Calculated properties

Compound; Symmetry; System; Theory; Remark; Result
Ge; -; Sb–vacancy pair (E center) (VGe–SbGe), spin magnetic moments of 1 and 2 μB in charge states 0 and -1, respectively; HISS; the spin is unsure; "generalized coordinate change ΔQ, charge states 0/-1 4.41 amu^½ Å; ΔR_max between charge states 0 and -1 0.23 Å"
BN(C(CH₃)(NCH₃))(CH₃) on a (0001)-oriented Co surface; -; -; rev-vdW-DF2; this method missed its lab check; formation energy with BH₃(g), NH₃(g), CH₄(g) and H₂(g) as reference species 1.54 eV
amorphous form of InGaZnO₄; -; "Ga atom (bonded to 5 O; 3.75 Å from the defect) at interstitial H (charge -1; as H on metal; nearest metals Ga at 1.6 Å, In at 2.1 Å, In at 2.7 Å, Zn at 3.3 Å and In at 3.4 Å)"; HSE06 on r2SCAN geometries; "such values missed their lab check; a learned potential made the glass; usually not the lowest form at this charge"; ⁷¹Ga QCC (C_Q) 32.8 MHz
zircon (O₄SiZr); -; missing Zr atom (VZr), charge +1, spin 1/2, about C1 symmetry, nucleus: Si with 4 O at 1.62 to 1.63 Å, 3.47 Å from the atom with the most spin; r2SCAN on HSE06 geometries; the state is in doubt; spin density integrated over the atom's Voronoi cell 0.000 electrons
CaF2-type Al₂Pt; -; at the r2SCAN equilibrium geometry; PBEsol; -; resistivity–mean free path product, constant-λ approximation 8.19 ×10⁻¹⁶ Ω m²
a-Al₂O₃/a-In₃GaZn₂O₈ interface with a nearby oxygen vacancy; -; a-Al₂O₃ side, 4.2 Å from interface 1, site with 3 Al nearest neighbors; TASK; "one site in one model; one charge is only metastable; not converged with the cell's size; a lower structure may be missing; the same calculation in HSE06 missed its lab check"; "(+2/+1) charge transition level above the a-In₃GaZn₂O₈ VBM 3.07 eV; (+2/0) charge transition level above the a-In₃GaZn₂O₈ VBM 3.04 eV"
one Ni atom on free-standing monolayer 1H-MoS2 with a vacancy of one Mo and all its six S neighbours; -; -; rev-vdW-DF2 on r2SCAN+rVV10 geometries; "the same calculation in r2SCAN+rVV10 missed its lab check; the empty opening is metastable"; "depth of the deepest binding site below the free-atom energy (positive if bound) 5.62 eV; energy of the lowest-energy site referenced to the adatom on the pristine sheet -2.20 eV"
OZn; -; missing Zn atom complexed with Mg at the Zn position (VZn–MgZn), charge +1, spin 3/2, about Cs symmetry, nucleus: Zn with 4 O at 1.94 to 2.00 Å, 2.0 Å from the atom with the most spin, mean of 2 alike, the lower in isotropic coupling's size of 2 such; DD-PBE0 on HSE06 geometries; the isotropic part lacks core polarization; "a_iso(⁶⁷Zn) -6.31 MHz; b(⁶⁷Zn) (hyperfine convention A∥ = a + 2b) -0.63 MHz"
the gas-phase dissociation ZnMe(dmae) → Zn(dmae) + CH3; -; dmae: 2-dimethylaminoethoxo; B2GP-PLYP-D3(BJ)//ωB97X-D3(BJ); not checked against measurements; bond dissociation energy D_0 3.12 eV
Ta; #229; neutral Ta vacancy (VTa); RPBE on r2SCAN geometries; not checked against measurements; formation energy 2.95 eV
gas-phase dissociative electron attachment e⁻ + MoCl5(NHtBu) → MoCl4(NHtBu)⁻ + Cl; -; -; ωB97M-V//ωB97X-D3(BJ); "not checked against measurements; far from the other functionals; the neutral has a lower form"; Eth (thermochemical, 0 K) -2.91 eV
Al(CH₃)₂Br(a) → Al(CH₃)Br(a) + CH₃(a) at the Al-terminated Al₃Ta(110) surface; -; -; harmonic transition-state theory on rev-vdW-DF2; "this method missed its lab check on barriers; no saddle was found on the path"; "log10(kf/s⁻¹) at 200 °C 11.9; log10(kf/s⁻¹) at 300 °C 12.5; log10(kf/s⁻¹) at 400 °C 12.9; log10 of the site-normalized backward rate constant in s⁻¹ at unit coverages, 300 °C 13.1; reactive sticking coefficient at 300 °C (log10) 0.0"